Task: estimate the optB88-vdW//rev-vdW-DF2 result for decomposition of adsorbed Ti(NH3)I2 to adsorbed TiI2 and adsorbed NH3 on N/Ti-terminated TiN(100) (remark: this method puts whole depositions too far uphill).
Answer: reaction energy (each species adsorbed separately) 0.05 eV

Task: estimate the r2SCAN+rVV10//rev-vdW-DF2 result for the surface reaction TiBr2* → TiBr* + Br* on the Al-terminated γ-TiAl(110) surface (remark: this method puts whole depositions too far uphill; the energy of spin polarization is rev-vdW-DF2's; the slab's lower magnetic state isn't used).
Answer: reaction energy (each species adsorbed separately) 0.85 eV

Q: What does r2SCAN+rVV10 give for the reaction MoOCl4 → MoOCl3* + Cl* (dissociative adsorption) on bare Al(111) surface (1.10 nm² surface cell) (remark: not checked against measurements)?
A: The reaction energy (from the separated reactants to the product) is -3.17 eV.

Task: estimate the r2SCAN+rVV10//rev-vdW-DF2 result for the surface reaction cyclo[CH2CH2CH2CHCHCH](ads) → chd(ads) + H(ads) on Mo(111) (chd: 1,3-cyclohexadiene) (remark: not checked against measurements).
Answer: reaction energy (each species adsorbed separately) -0.48 eV